Formula  Symmetry  Method  Remark  Result
TiP$_2$O$_6$F$_2$  P$\bar{3}$, no. 147  DFT (LDA)  doubtful  hole conductivity effective mass (directional harmonic mean) 4.073 m_0
BaPb$_2$O$_3$  Immm, no. 71  r²SCAN+rVV10  -  hole conductivity effective mass (directional harmonic mean) 0.383 m_0
Mg$_7$HgO$_8$  Pmmm, no. 47  DFT-r2SCAN  doubtful  hole conductivity effective mass (directional harmonic mean) 0.924 m_0
InAlS$_2$  C2/c, no. 15  DFT-HSE06  doubtful  hole conductivity effective mass (directional harmonic mean) 0.406 m_0
NaGeP  R3m, no. 160  vdW-DF  -  hole conductivity effective mass (directional harmonic mean) 0.376 m_0; isotropic shear modulus μ (Hill approximation) 23.55 GPa; Hill-averaged Young's modulus 57.61 GPa; elastic stiffness coefficient c$_{11}$ 84.81 GPa; elastic stiffness coefficient c$_{12}$ 13.14 GPa
AlB2P2As  Imm2  N12  -  hole conductivity effective mass (directional harmonic mean) 0.270 m_0; isotropic shear modulus μ (Hill approximation) 89.05 GPa; Hill-averaged Young's modulus 215.9 GPa; polycrystalline Poisson's ratio ν (Hill average) 0.213; H$_V$ (empirical estimate) 13.45 GPa
GaAl$_2$P$_2$Sb  I$\bar{4}$m2, no. 119  HLE17  doubtful  hole conductivity effective mass (directional harmonic mean) 0.282 m_0
Rb$_2$MgI$_4$  I4/mmm, no. 139  DFT-PBEsol  doubtful: two programs disagree under PBEsol  hole conductivity effective mass (directional harmonic mean) 1.338 m_0
MgHgS$_2$  Cm, no. 8  DFT-PBEsol  -  hole conductivity effective mass (directional harmonic mean) 1.145 m_0; isotropic shear modulus μ (Hill approximation) 21.63 GPa; Hill-averaged Young's modulus 57.52 GPa; polycrystalline Poisson's ratio ν (Hill average) 0.330; v$_L$ (polycrystal) 3.922 km/s
Sr$_3$Bi$_2$Se$_6$  R$\bar{3}$m, no. 166  rVV10  -  hole conductivity effective mass (directional harmonic mean) 0.558 m_0; isotropic shear modulus μ (Hill approximation) 24.21 GPa; Hill-averaged Young's modulus 60.73 GPa; elastic stiffness coefficient c$_{11}$ 79.24 GPa; elastic stiffness coefficient c$_{12}$ 22.93 GPa
Pd$_3$Nb$_2$O$_8$  P$\bar{1}$, no. 2  rVV10  doubtful  hole conductivity effective mass (directional harmonic mean) 1.613 m_0
YMoN3  P21/m  TASK  -  hole conductivity effective mass (directional harmonic mean) 0.754 m_0